DFT results

Neutral selenium on the tellurium site (SeTe) in LaSeSrTe [R3m] (cell size N_atoms = 28) was studied in PBEsol, where its density of states within about 0.4 eV of the Fermi level equals 0.473 states/eV per atom.

A zinc atom occupying a silicon lattice site (ZnSi) in CaCo2GeSi [I4mm] (site fraction 1/5) was studied in LDA, where its density of states within about 0.4 eV of the Fermi level equals 0.566 states/eV per atom.